DFT results

We ran r2SCAN-D4//ωB97X-D3(BJ) on the gas-phase dissociative electron attachment e⁻ + Hdmae → (CH3)2NCH2CH2 + OH⁻ (parent molecule: 2-dimethylaminoethanol) (remark: not checked against measurements) and found that its thermochemical reaction threshold ΔE(0 K) is 2.17 eV.
We ran r2SCAN-D4//ωB97X-D3(BJ) on O-atom loss on electron ionization of gaseous IrO2Br2 (products: IrOBr2⁺ + O + 2 e⁻) (remark: not checked against measurements) and found that its thermochemical reaction threshold ΔE(0 K) is 12.80 eV.
We ran PBE0-D3(BJ)//ωB97X-D3(BJ) on the reaction SnF(OH)(g) + e⁻ → SnF⁺(g) + OH(g) + 2e⁻ (remark: not checked against measurements) and found that its thermochemical reaction threshold ΔE(0 K) is 11.29 eV.
We ran ωB97M-V//ωB97X-D3(BJ) on the polar dissociation of an isolated CuCl(C2H4) molecule to Cu(C2H4)⁺ and Cl⁻ by electron impact (remark: not checked against measurements) and found that its thermochemical reaction threshold ΔE(0 K) is 7.36 eV.
When the gas-phase dissociative ionization e⁻ + TiCpF2 → TiCpF⁺ + F + 2 e⁻ is calculated with B2GP-PLYP-D3(BJ)//ωB97X-D3(BJ) (remark: not checked against measurements), the thermochemical reaction threshold ΔE(0 K) is 12.55 eV.
We ran ωB97M-V//ωB97X-D3(BJ) on the gas-phase dissociative ionization e⁻ + SnMe3(NHMe) → SnMe2(NHMe) + CH3⁺ + 2 e⁻ (remark: not checked against measurements) and found that its thermochemical reaction threshold ΔE(0 K) is 12.59 eV.
We ran B2GP-PLYP-D3(BJ)//ωB97X-D3(BJ) on the gas-phase dissociative electron attachment e⁻ + SiCl3(OiPr) → SiCl3⁻ + OiPr (remark: not checked against measurements) and found that its thermochemical reaction threshold ΔE(0 K) is 2.29 eV.
When the SnI3 + I⁻ channel of DEA to gaseous SnI4 is calculated with B2GP-PLYP-D3(BJ)//ωB97X-D3(BJ) (remark: not checked against measurements), the thermochemical reaction threshold ΔE(0 K) is -0.62 eV.
When the reaction SnH3(SH)(g) + e⁻ → SnH3⁺(g) + SH⁻(g) + e⁻ is calculated with PBE0-D3(BJ)//ωB97X-D3(BJ) (remark: not checked against measurements), the thermochemical reaction threshold ΔE(0 K) is 8.51 eV.
When the gas-phase dissociative ionization e⁻ + Rh(Me-amd)(C2H4)2 → Rh(C2H4)2⁺ + Me-amd + 2 e⁻ (Me-amd: N,N'-dimethylacetamidinato) is calculated with ωB97M-V//ωB97X-D3(BJ) (remark: not checked against measurements; a ground state's spin is unsure), the thermochemical reaction threshold ΔE(0 K) is 10.11 eV.
We ran r2SCAN-D4//ωB97X-D3(BJ) on the gas-phase electron-impact dissociative ionization MoH(CO)2 + e⁻ → H⁺ + Mo(CO)2 + 2e⁻ (remark: not checked against measurements; a ground state's spin is unsure) and found that its thermochemical reaction threshold ΔE(0 K) is 16.39 eV.
We ran ωB97M-V//ωB97X-D3(BJ) on Br-atom loss on electron ionization of gaseous ReBr3 (products: ReBr2⁺ + Br + 2 e⁻) (remark: not checked against measurements) and found that its thermochemical reaction threshold ΔE(0 K) is 11.39 eV.
We ran ωB97M-V//ωB97X-D3(BJ) on the gas-phase dissociative electron attachment e⁻ + MoO(OMe)2 → Mo(OMe)2 + O⁻ (remark: not checked against measurements; unsure, as CCSD(T) disagrees; a ground state's spin is unsure) and found that its thermochemical reaction threshold ΔE(0 K) is 5.19 eV.
We ran ωB97M-V//ωB97X-D3(BJ) on the gas-phase ion-pair formation e⁻ + GaMe2(OPh) → GaMe2⁺ + OPh⁻ + e⁻ (remark: not checked against measurements) and found that its thermochemical reaction threshold ΔE(0 K) is 7.15 eV.
We ran PBE0-D3(BJ)//ωB97X-D3(BJ) on the gas-phase dissociative ionization e⁻ + Cu(nacnac)(CO) → Cu(CO) + nacnac⁺ (rearranged) + 2 e⁻ (nacnac: N,N'-dimethyl-2,4-pentanediiminato) (remark: not checked against measurements) and found that its thermochemical reaction threshold ΔE(0 K) is 8.64 eV.
We ran B2GP-PLYP-D3(BJ)//ωB97X-D3(BJ) on the gas-phase dissociative ionization e⁻ + GaMe(CF3) → GaMe⁺ + CF3 + 2 e⁻ (remark: not checked against measurements) and found that its thermochemical reaction threshold ΔE(0 K) is 9.17 eV.